First-principles data

We ran PET-OMat-S (machine-learned potential) on La3PSe2 (C2/m, #12) and found that its Voigt–Reuss–Hill shear modulus is 34.18 GPa, its E_Hill is 87.43 GPa, its Poisson's ratio (Voigt–Reuss–Hill average) is 0.279, its longitudinal sound velocity v_l (polycrystalline) is 4.331 km s⁻¹, its transverse acoustic velocity v_T in polycrystalline form is 2.397 km s⁻¹ and its elastic Debye temperature θ_D is 261.3 K.
When Mg6In2Ga (Immm) is calculated with r²SCAN, the density of states N(E) averaged over approximately E_F ± 0.4 eV is 0.331 states/eV per atom and the energy of mixing ΔE_mix (reference states: Mg8Ga and In8Ga, both in space group I4/mmm) is -86.74 meV per atom.
We ran r²SCAN on an Ag dopant on a Mg site (Ag(Mg)) (site 1 of 2) in Mg2CoWO6 (R3, #146) (1-in-8 replacement) (remark: doubtful: the run may have ended in a false, metastable or unconverged electronic or spin state) and found that its maximum local spin moment is 2.792 μ_B.
When a Zr dopant on a Ti site (Zr(Ti)) (site 2 of 4) in Ti7C3N4 (R-3m, #166) (dopant: Zr, 4.76%) is calculated with GGA-PBEsol, the density of states N(E) averaged over approximately E_F ± 0.4 eV is 0.323 states/eV per atom.